Calculated properties

compound  method  ΔE$_{ads}$ for the last O atoms to adsorb [eV]  average adsorption energy per O atom [eV]
oxygen adsorbed on Ru(0001) after dosing 4 L O$_2$ at 200 K  the mean of r²SCAN and BEEF-vdW  -1.92  -2.42
oxygen adsorbed on W(110) after dosing 10 L O$_2$ at 450 K  PET-MAD (a learned potential)  -4.42  -4.79